oxygen vacancy with 2 incorporated hydrogen atoms near the interface of amorphous La2O3 on amorphous HfO2, d_int = 0.5 Å (in a-HfO2, from interface #1) by TASK (remark: one site in one model; a metastable level in HSE06; the passivant doesn't stay bonded at the defect; includes a wider rearrangement of the stack; its depth differs with its charge; the same calculation in HSE06 missed its lab check) => +4/+3 trap level above the valence band edge of amorphous La2O3 2.99 eV
added Ni atom in a-HfSiO4, charge +1, Fermi level at the gap centre, ⟨lowest-energy site⟩ averaged over the simulation cells by r²SCAN+rVV10 on r²SCAN geometries (remark: not checked against measurements; a learned potential made the glass) => insertion energy relative to bulk Ni 0.91 eV, solution energy relative to a free nickel atom -3.94 eV
hydrolytic Hf–N bond cleavage with H3O⁺ in acidic aqueous solution (oxidised hafnium nitride surface modelled as a HfF3-NHHf(OH)3 cluster), 3 extra explicit H2O, [etchant] = 1 M, hydrolysis pathway by r²SCAN-D4/SMD//B3LYP-D4 (remark: this method missed its lab check; the change with temperature is unreliable; the metal has fewer neighbors than in many solids, so may react far more easily than its film; the metal may hold too few waters; ωB97M-V's barriers on metals are below measured ones; forms with a further bridge, which can be much lower, were left out) => base-10 logarithm of the per-bond Eyring rate in s⁻¹ at 80 °C and an etchant concentration of 1 mol L⁻¹ 2.5, base-10 logarithm of the per-bond Eyring rate in s⁻¹ at 160 °C and an etchant concentration of 1 mol L⁻¹ 4.5
wurtzite GaN [P63mc], interstitial W, charge +2, spin 1, about Cs symmetry, nucleus: W with 4 N at 1.96 to 2.54 Å and 1 Ga at 2.38 Å, part of the defect and with the most spin by r²SCAN on HSE06 geometries (remark: transition-metal guests' couplings missed their lab check; the orbital term is left out, and may be large; the isotropic part lacks core polarization; in a test radical the isotropic part was over 25% off the all-electron value) => axial part b of the tungsten-183 hyperfine interaction (A∥ = a_iso + 2b) 11.7 MHz
GaAlAs2 (P-4m2) doped with oxygen to 6.8×10²⁰ cm⁻³ (3.12% of the arsenic sites), chemically ordered alloy, supercell of neutral dopants, lattice constants from undoped r2SCAN, m dopant site, SOC not included by TASK on r²SCAN geometries (remark: not checked against measurements; another form is close in energy, and other methods may prefer it) => shift on doping of the fourth-lowest level into which the conduction band edge splits (majority spin) 0.152 eV, spectral weight of the fourth-lowest level into which the conduction band edge splits (majority spin) 18 %
metal-ferroelectric-metal stack of (001)-oriented P4mm KNbO3 and Fe(001) electrodes at zero bias, NbO2-terminated film of 17 cation planes, bcc Fe electrodes coherently strained to the film, sharp interfaces, monodomain by PBEsol with a finer k-mesh on r²SCAN+rVV10 geometries (remark: the same calculation in HSE06 missed its lab check; sensitive to the k-mesh; carriers spilled into the film in r2SCAN+rVV10, so barriers and fields reflect a pinned band edge, not the interface) => electron injection barrier at the electrode from which the polarization points away 0.22 eV, n-type Schottky barrier with polarisation pointing towards the interface -0.28 eV, p-type Schottky barrier with polarisation pointing away from the interface 1.32 eV, p-type Schottky barrier with polarisation pointing towards the interface 1.82 eV
zinc-blende Si0.5Ge0.5, vanadium interstitial, an ordered alloy, charge 0, spin 1/2, about C3v symmetry, nucleus: Si with 4 Ge at 2.39 to 2.48 Å and 1 V at 2.43 Å, 2.43 Å from the atom with the most spin, mean of 3 alike by r²SCAN on HSE06 geometries (remark: the ground state is unsure) => integrated spin magnetization in the atom's Voronoi volume -0.002 electrons
β-Ga2O3, Mg_Ga-Vac_Ga associate, Ga sites with 4 O ligands, mean bond length 1.84 Å, and 4 O ligands, mean bond length 1.84 Å, net spin moment 1 μB when the charge is +1 and 2 μB when it is 0, metastable geometry at charge 0 by r²SCAN (remark: the same atoms are lower as another defect; one charge is never the lowest (negative U); the pair isn't bound at some charges) => configuration-coordinate difference ΔQ between the q = +1 and q = 0 equilibrium geometries 3.63 amu^½ Å, maximum displacement of any atom between the q = +1 and q = 0 geometries 0.53 Å
clean monoclinic ZrO2(-111), ordered monolayer of the thiol C6H5F9S (R-SH → RS* + H*, R = 1H,1H,2H,2H-perfluorohexyl, H* on a surface anion), molecular coverage 3.38 nm⁻², 3 per periodic cell by BEEF-vdW on rev-vdW-DF2 geometries (remark: not checked against measurements; protons moved, so the layer isn't quite the equation's product) => monolayer formation energy per molecule from the uncoated substrate and the vapor (negative values favorable) -1.32 eV
clean RuAl(110) surface, ordered monolayer of the carboxylic acid C7HF5O2 (R-COOH → RCOO* + ½ H2, R = pentafluorophenyl), molecular coverage 3.99 nm⁻², 2 per periodic cell by BEEF-vdW on rev-vdW-DF2 geometries (remark: not checked against measurements; r2SCAN+rVV10's magnetism here may be an artefact) => monolayer formation energy per molecule from the uncoated substrate and the vapor (negative values favorable) -1.57 eV, substrate work function before coating 4.92 eV
rock salt GaN with Mg on 37.5% of the cation sites and W on 12.5% of the cation sites, stress-free, one quasi-random Ga24Mg18W6N48 cell by HSE06 on r²SCAN+rVV10 geometries (remark: the same calculation in r2SCAN+rVV10 missed its lab check) => energy relative to the wurtzite-type (B4) structure 221.7 meV per formula unit
baddeleyite-type HfO2, W_Hf-Vac_O associate, O site in a shell of 4 Hf, mean radius 2.20 Å, charge states +2 and +1 with net moments of 2 μB and 1 μB respectively, the +2 state being metastable by r²SCAN (remark: the host also self-traps holes; such values missed their lab check) => FWHM at 0 K of the luminescence from hole capture by a centre of charge +1 0.46 eV
interstitial C near the interface of Al2O3 on 4H-SiC(0001), 2.8 Å into the amorphous Al2O3 from interface 1, the Si face, (0001), of 4H-SiC against Al2O3, bonded to 1 Al + 2 O at charge +2, bonded to 2 Al + 1 H + 1 O at charge -2 by r²SCAN (remark: one site in one model; its rebonding leaves an atom further out short of a bond; the defect moves or rebonds away from this site; its depth differs with its charge; the same calculation in HSE06 missed its lab check) => +2/0 CTL referenced to the 4H-SiC VBM 0.55 eV
diffusion of the pair of substitutional Ta and a vacancy on Ni sites along the Σ5 (310)[001] symmetric tilt grain boundary in CsCl-type NiAl by GGA-PBEsol (remark: not checked against measurements) => segregation energy referenced to the identical defect in bulk NiAl (negative values favor segregation) -2.16 eV
4H-CSi, Pt_i defect, 4H polytype, charge +1, spin 1/2, about C1 symmetry, nucleus: Si with 4 C at 1.85 to 1.93 Å and 1 Pt at 2.53 Å, 1.87 Å from the atom with the most spin by PBEsol on HSE06 geometries (remark: the isotropic part lacks core polarization) => ²⁹Si isotropic hyperfine coupling constant 9.46 MHz, A_dip(²⁹Si) (A∥ = A_iso + 2A_dip) 0.60 MHz
atomic H adsorbed on Si-terminated MnP-type RhSi(011) (axes b < a < c) precovered with 4.4 CH2CHCH2 per nm², in-plane cell area 1.58 nm² by RPBE//rev-vdW-DF2 (remark: the same calculation in rev-vdW-DF2 missed its lab check on clean surfaces) => formation energy with H2(g) as the reference state -0.20 eV, E_ads − E_ads(clean surface), positive if weaker 0.02 eV